DFT results

- Rh2YP2 in P4/nmm, uniaxial strain ∥ [001]: +1%: DFT (r2SCAN) density of states within about 0.2 eV of the Fermi level 0.462 states/eV per atom, energy relative to the unstrained cell 0.788 meV/atom, uniaxial stress, positive in tension 1.630 GPa
- Pb2ZnMg3S4Se2 in P1: DFT (r2SCAN) calculated smallest direct gap 2.364 eV
- Pb4CdS5 in I4/mmm, uniaxial strain ∥ [100]: +2%: evGW@r²SCAN calculated band gap 1.18 eV
- Cd4SeSTe2 in I-4: MS1 (remark: doubtful: it includes the strain energy of another functional's geometry) formation energy -0.53 eV per atom
- Ga5InAsSb5 in P3m1: r²SCAN0 calculated band gap 1.36 eV
- C7H5F2NO in P21: rVV10 (remark: without LO-TO splitting) highest zone-center phonon frequency 3196 cm⁻¹
- CuAgNiCo in Pmm2: hybrid DFT (HSE06) net magnetic moment 0.76 μB per atom
- VInCd2As4 in I-4, +1.5% equibiaxial strain in (001): DFT-LDA density of states within about 0.2 eV of the Fermi level 0.217 states/eV per atom
- SeOH2 in Pca21, at 1.5 GPa: RS-DDH calculated band gap 3.70 eV
- Ni2Cu3 in P-3m1: DFT (r2SCAN) formation energy 0.30 eV per atom
- CuCNSe in P63mc: SevenNet-0 (machine-learned potential) (remark: without LO-TO splitting) highest zone-center phonon frequency 2146 cm⁻¹
- MnLi2Cl4 in I-4, 120° spin spiral: PBEsol+U net magnetic moment 0.00 μB per atom
- RuN3O3Br in P63mc, on the lattice of FeN3O3Br: HSE06+D3 mean distance to the nearest neighbour 1.401 Å, mean distance from the Ru site to its 3 nearest neighbours 1.786 Å
- TiRu2Al5 in Cm: HSE12s volume 14.8 Å³ per atom
- Pt2Mn in Pnma: TM density of states within about 0.4 eV of the Fermi level 0.649 states/eV per atom, largest spin moment on one atom 3.656 μB
- BaPbHfNbO6 in P4/nmm: DFT (r2SCAN) formation energy -2.96 eV per atom
- SiN2 in Pa-3: r²SCAN+rVV10 (remark: doubtful) hole mass (harmonic mean over directions) 0.705 m_e
- C6FI2N3O6 in C2: rVV10 mean distance from the F site to its first shell of neighbours 1.330 Å
- NiLiNa2H6 in Fm-3m, 3 GPa: r²SCAN+rVV10 calculated band gap 0.00 eV
- KRb3I4 in Cmmm: DFT (PBEsol) formation energy -1.63 eV per atom
- HfMn3Zn8 in P3m1: DFT (PBEsol) volume 14.0 Å³ per atom
- ordered HfSi0.5Ge0.5 in Pmmm: PET-OMAD-S (machine-learned potential) lowest optical phonon at the zone centre (negative if imaginary) 81.94 cm⁻¹
- Bi2Ag2Pb2Se3S3 in Pm: MACE-MPA-0 (machine-learned potential) (remark: without LO-TO splitting) highest zone-center phonon frequency 249 cm⁻¹
- PtHf3S7Se in P3m1: DFT-LDA (remark: doubtful: the gap is so narrow that the bands may be inverted) mean electron effective mass 0.47 electron masses
- Ba2YZrO6 in C2/m, +1.5% biaxial strain in the (010) plane: DFT (r2SCAN) reflectance at 589 nm 6.115 %, refractive index at 589 nm 1.655, extinction coefficient at 589 nm 0.052, refractive index at 193 nm 2.618, extinction coefficient at 193 nm 0.899
- Al3Ti4 in P6/mmm, uniaxial strain ∥ [11-20]: +1%: DFT (r2SCAN) mean transverse strain -0.171 %
- Sn4CGe3 in P3m1: r²SCAN+rVV10+SOC calculated band gap 0.00 eV
- Sr4CuAuBi2 in P4/mmm: hybrid DFT (HSE06) calculated smallest direct gap 0.183 eV
- W2Mo2S7Te in P3m1, uniaxial strain ∥ [11-20]: -0.8%: GFN1-xTB (tight binding) hole mass (harmonic mean over directions) 0.732 m_e
- SrPdSb in P63/mmc: DFT-LDA calculated band gap 0.00 eV
- C34H20F4O2 in P-1, 3 GPa: r²SCAN+D3(BJ) longest distance from C to its first shell of neighbours 1.448 Å, change in volume -12.64 %
- CoMn3Hf2 in R-3m: DFT-LDA (remark: doubtful) volume 13.0 Å³ per atom